First-principles data

NbTaPdTe6, 2D sheet by PBEsol => work function 4.72 eV
TiLa4CAs4 in P-6m2 by PBEsol => atomic volume 31.2 Å3/atom
Ga2ScYN4 in R3m by PET-MAD-S 1.6 (machine-learned potential) => atomic volume 11.1 Å3/atom
Ti3WSi4 in Pmm2, -1.5% uniaxial strain parallel to [001] by r2SCAN => atomic volume 14.7 Å3/atom